First-principles data

Crystal; Symmetry; Case; Method; Remark; Result
monoclinic HfO2; P21/c; Hg on the Hf site, charge -2, atom: Hf with 7 O at 1.95 to 2.32 Å, 3.9 Å from the defect; PBEsol ΔSCF on r²SCAN geometries; "such values missed their lab check, which had only other elements; the frozen core may make Hf's shifts 10 to 20% too large"; Hf 4f core-level shift relative to the perfect crystal -0.58 eV
amorphous HfO2 on an amorphous SiO2 substrate; -; "Hf atom (bonded to 8 O at 2.07 to 2.54 Å; 1.5 Å into the amorphous HfO2 from the interface) in a stack"; PBEsol ΔSCF on HSE06 geometries; "atoms' shifts narrowly missed their lab check; one small model of the interface; the frozen core made Hf's shifts 21% too large in test molecules"; "Hf 4f core-electron binding energy shift (ΔCEBE), with the a-HfO2 interior average set to zero 0.49 eV; Hf 4f binding-energy shift in the initial-state approximation, referenced to the mean line inside the amorphous HfO2 layer 0.49 eV; electronic relaxation contribution to the Hf 4f BE shift from the average over interior hafnium atoms of the amorphous HfO2 0.00 eV"